{"formula": "a-HfO2 with 6.7 F/nm²", "case": "reaction [C2H6N]* + MoO2Cl2 → Cl* + [C2H6N]MoO2Cl at a full inhibitor layer of (dimethylamino)trimethylsilane (bound by SiMe3(NMe2) + F* → C2H6N* + SiC3H9F; 2.5 per nm²), slab cell with a surface area of 1.19 nm²", "xc": "optB88-vdW//r2SCAN+rVV10", "remark": "not checked against measurements; one patch of a glass that a learned potential made; the slab has a lower form", "reaction energy (from the separated reactants to the adsorbed products) [eV]": -0.16, "reaction energy (from the separated reactants to the separated products) [eV]": -0.55}
{"formula": "bare (110) face of tungsten", "case": "reaction C2H5S* → C2H4 + SH* at a full inhibitor layer of diethyl disulfide (bound by Et2S2 → 2 C2H5S*; 2.7 per nm²), slab cell with a surface area of 1.48 nm²", "xc": "r2SCAN+rVV10", "remark": "this method missed its lab check on layers' densities and losses; the product isn't quite the equation's", "reaction energy (to the adsorbed products) [eV]": 1.15, "reaction energy (to the separated products) [eV]": 1.30}
{"formula": "hydroxylated α-cristobalite SiO2(101) (4.9 single silanols/nm²)", "case": "reaction O-H* + HfCl4 → O-HfCl3* + HCl at a full inhibitor layer of (dimethylamino)trimethylsilane (bound by SiMe3(NMe2) + H* → SiC3H9* + C2H7N; 2.5 per nm²), slab cell with a surface area of 1.63 nm²", "xc": "optB88-vdW//r2SCAN+rVV10", "remark": "not checked against measurements", "reaction energy (from the separated reactants to the adsorbed products) [eV]": 0.31, "reaction energy (from the separated reactants to the separated products) [eV]": 0.55}
{"formula": "clean (100)-oriented TiN surface", "case": "reaction ZrCp(NMe2)3 → C11H22N3Zr* + H* (by C-H scission, with the H going to the surface's N; ZrCp(NMe2)3 = (cyclopentadienyl)tris(dimethylamido)zirconium), slab cell with a surface area of 1.16 nm²", "xc": "optB88-vdW//r2SCAN+rVV10", "remark": "not checked against measurements", "reaction energy (from the separated reactants to the adsorbed products, with the surface annealed) [eV]": -1.14}
{"formula": "bare (0001) face of ruthenium", "case": "reaction [C6H5N]H* + NiCp2 → [C6H5N]Ni(C5H5)* + CpH (NiCp2 = bis(cyclopentadienyl)nickel) at a full inhibitor layer of aniline (bound by aniline → C6H6N* + ½ H2; 1.9 per nm²), less one molecule per cell,, slab cell with a surface area of 1.57 nm²", "xc": "r2SCAN+rVV10", "remark": "not checked against measurements; a spectator ligand has slipped on or left its metal", "reaction energy (from the separated reactants to the adsorbed products) [eV]": -1.30}
{"formula": "bare (111) face of copper", "case": "reaction AlH3(NMe3) → AlH3* + NMe3* (AlH3(NMe3) = trihydrido(trimethylamine)aluminium) at a full inhibitor layer of butanethiol (bound by BuSH → C4H9S* + ½ H2; 6.1 per nm²), less one molecule per cell,, slab cell with a surface area of 1.48 nm²", "xc": "r2SCAN+rVV10", "remark": "not checked against measurements; other bonds change too", "reaction energy (from the separated reactants to the adsorbed products) [eV]": -0.87}